Calculated properties

PBEsol ΔSCF on r2SCAN+rVV10 geometries run on clean m-HfO2(-111), surface Hf atom (bonded to 6 O and H; 0.9 Å below the adsorbate-free surface's top heavy atom) beside reacted B2H6 (rearranged), adsorption density 0.76 nm⁻² (remark: its lab check passed, but had no case like this; its calibration, in a metal, may not carry over; other products may be lower; less sure for a transition metal in a compound) finished: core-level Hf 4f7/2 binding energy (from the vacuum level of the adsorbate-free surface, calibrated to one measured line) = 21.29 eV